Iridium on the aluminum site (Ir_Al) in wurtzite AlN (P63mc, #186) (charge 0, spin 1, about C3v symmetry, nucleus: Al with 4 N at 1.85 to 1.89 Å, 3.16 Å from the atom with the most spin, mean of 6 alike) was studied in DD-PBE0 on HSE06 geometries (remark: the isotropic part lacks core polarization), where its isotropic hyperfine parameter a for ²⁷Al equals 6.80 MHz and its ²⁷Al anisotropic hyperfine constant b (A∥ = a + 2b) equals 0.66 MHz.